When a nitrogen atom occupying a sulfur lattice site (N(S)) in BeCd₄S₅ in #82 (Wyckoff position 8g (0.08, 0.82, 0.79), chemical potential limit giving the lowest defect formation energy) is calculated with r²SCAN with HSE06 band edges (remark: further charges may be stable), the formation energy with Fermi level in mid gap is 2.93 eV.
When CrI₂Cl in #12 is calculated with DFT-HSE06, the computed layer band gap is 2.21 eV.
We ran r²SCAN with HSE06 band edges on La vacancy in LaZn3As3 in Pnma (in the growth that favours it most) and found that its formation energy with Fermi level in mid gap is 1.07 eV.
When the (100) surface plane of HfCu₂Te₃ in #12 (Cu-terminated, with Te beneath) is calculated with DFT-r2SCAN, the surface energy is 0.24 J/m2.